TeSe2 in C2/m ((100) biaxial strain, ε = -1.5%) was studied in PBEsol+D3(BJ), where its cell volume per atom equals 28.2 Å3/atom.
Ag2BiGaS4 in I-4 (same cell size and shape as Ag2BiGaSe4) was studied in DFT-PBEsol, where its static relative permittivity equals 15.2.
Within DFT (LDA), Zn2Ge2P3Sb in C2 (ε_[010] = -3.6%, uniaxial) is found to have a calculated lowest direct bandgap of 0.478 eV.
Within MACE-MPA-0 (machine-learned potential), In4AsP2Te in Cmmm is found to have a polycrystalline shear modulus in the Voigt-Reuss-Hill approximation of 31.22 GPa, an E_VRH of 80.60 GPa, a Poisson's ratio from the Hill-averaged bulk and shear moduli of 0.291, a polycrystalline longitudinal sound velocity of 4.099 km s⁻¹, a transverse elastic wave velocity in the polycrystal of 2.226 km s⁻¹ and a Debye temperature (elastic) of 256.9 K.
Ga5N4P in Imm2 was studied in DFT-r2SCAN, where its formation enthalpy equals -0.48 eV atom⁻¹.
HgMg5S3Se3 in P3m1 was studied in GW (G0W0@r2SCAN), where its calculated lowest direct bandgap equals 2.518 eV.
K2PdH6 in Fm-3m was studied in MACE-MPA-0 (machine-learned potential), where its polycrystalline longitudinal sound velocity equals 3.881 km s⁻¹, its transverse elastic wave velocity in the polycrystal equals 2.031 km s⁻¹ and its Debye temperature (elastic) equals 271.7 K.
Ca2CuS3 in Immm was studied in PBEsol+DMFT, where its highest long-lived on-site d-electron moment in the paramagnetic (PM) phase equals 0.019 μ_B, its instantaneous d-shell moment (maximum over sites) equals 0.485 μ_B and its ratio of the quasiparticle effective mass to the band mass equals 1.015.
NbTi2C2 in R-3m was studied in DFT-PBEsol, where its DOS near EF (about ±0.2 eV) equals 0.749 states/eV per atom, its orientationally averaged unscreened plasma frequency equals 3.460 eV, its Drude ħω_p (ab-plane component) equals 3.399 eV, its Drude plasma frequency for light polarized along c equals 3.578 eV, its orientationally averaged ρλ figure of merit equals 11.87 10⁻¹⁶ Ω m² and its basal-plane ρλ equals 11.72 10⁻¹⁶ Ω m².
Within B3LYP, Ga3AlP2Sb2 in Cmm2 (under uniaxial strain of +4.5% in the [001] direction, other dimensions fixed) is found to have a calculated lowest direct bandgap of 0.833 eV, a strain energy Es of 15.76 meV/atom and a stress along the uniaxial loading direction (positive for tension) of 4.306 GPa.
Within r2SCAN+D3(BJ), Te2O3F2 in P-1 (-1% biaxial strain in the (001) plane) is found to have a d_max from O to its first coordination shell of 2.136 angstrom and an ε⊥ (normal to the (001) plane) of 0.430 %.
Fr2BaSrF6 in Fm-3m was studied in DFT-r2SCAN, where its calculated density equals 5.451 g/cm³, its average nearest-neighbor distance ⟨dNN⟩ equals 2.621 angstrom, its lattice parameter a equals 9.853 angstrom, its average distance from Sr to its 6 nearest neighbors equals 2.386 angstrom and its average distance from Ba to its 6 nearest neighbors equals 2.540 angstrom.
DyIrSi3 in I4mm was studied in HSE12s, where its magnetization M equals 0.99 μB/atom.
SiGeC3 in Cm was studied in rev-vdW-DF2, where its cell volume per atom equals 10.6 Å3/atom.
Within DFT-PBEsol, Li3Sb in Fm-3m is found to have a formation enthalpy of -0.65 eV atom⁻¹.
Hf4PtZn in Cmmm was studied in WC, where its calculated E_gap equals 0.00 eV.
Within HSE06+BSE, SrZn2F6 in P-31m is found to have an electron–hole binding energy of the lowest direct excitonic state of 1.750 eV, an EX (lowest bright state) of 5.961 eV and a BSE refractive index at 589 nm of 1.522.
Within PET-OMAD-S (machine-learned potential), NbIrSn in F-43m is found to have a polycrystalline shear modulus in the Voigt-Reuss-Hill approximation of 60.62 GPa, an E_VRH of 163.4 GPa, an elastic stiffness constant C11 of 255.4 GPa, an elastic stiffness constant C12 of 141.6 GPa, an elastic stiffness constant C44 of 63.22 GPa and a Poisson's ratio from the Hill-averaged bulk and shear moduli of 0.348.
Sn2In2Te5 in P-3m1 was studied in r2SCAN+rVV10, where its cell volume per atom equals 31.6 Å3/atom.
Within HSE03, CaMgPH in R-3m (remark: without LO-TO splitting) is found to have a highest optical phonon frequency at Γ of 1168 cm⁻¹.
TaAl4 in I4/m was studied in r2SCAN+SOC, where its cell volume per atom equals 16.0 Å3/atom.
Within DFT-r2SCAN, CaGa2B2O7 in R32 is found to have a cell volume per atom of 13.7 Å3/atom.
skutterudite cobalt triantimonide (P = 0.5 GPa) was studied in DFT-HSE06, where its calculated E_gap equals 0.69 eV. In experiments on CoSb3 (skutterudite, Im-3) at ambient pressure, the band gap is 0.2 eV (approximate value).
Within PBE0+SOC, scandium(III) selenide in Pnma (+4.5% equibiaxial strain in (001), other strain components zero) is found to have a calculated E_gap of 1.82 eV. In experiments on unstrained Sc2Se3 (Fddd), the band gap is 2.13 eV.
Within r2SCAN+rVV10, Fr2MoCuI6 in Fm-3m (P = 0.5 GPa) (remark: not the ground state) is found to have a largest single-site spin moment (m_max) of 2.556 μ_B.
Within r2SCAN+rVV10, HfSeS in P-3m1 (2 + 2 superlattice) is found to have a calculated E_gap of 1.03 eV.
Within DFT-r2SCAN, tungsten digermanide in I4/mmm is found to have a lattice parameter a of 3.324 angstrom, a unit-cell edge length c of 8.178 angstrom, a calculated density of 12.10 g/cm³, an average nearest-neighbor distance ⟨dNN⟩ of 2.667 angstrom and an average distance from W to its 10 nearest neighbors of 2.712 angstrom. As measured, WGe2 (I4/mmm) has a = 3.337, c = 8.276 Å (MoSi2 type, W-rich limit of homogeneity range, quenched from 77 kbar synthesis, X-ray powder diffraction) and a density of 12.1 g/cm³ (MoSi2 type, X-ray density, Ge-rich limit of homogeneity range, X-ray powder diffraction).
Al4BAs3Sb2 in Cm was studied in evGW0@PBEsol, where its calculated lowest direct bandgap equals 1.406 eV.
Within DFT (LDA), Cs2CaSe2 in Ibam is found to have a cell volume per atom of 38.2 Å3/atom.
AgMg2AlO4 in I-42m was studied in DFT-PBEsol, where its formation enthalpy equals -2.26 eV atom⁻¹.
2H-tin disulfide ((0001) biaxial strain, ε = -3%) was studied in DFT (LDA), where its cell volume per atom equals 21.0 Å3/atom.
Within LAK, IrPdCuAl in F-43m (ε_[110] = +1%, uniaxial) is found to have a DOS near EF (about ±0.2 eV) of 0.354 states/eV per atom and a mean Fermi velocity ⟨vF⟩ of 5.815 10⁵ m/s.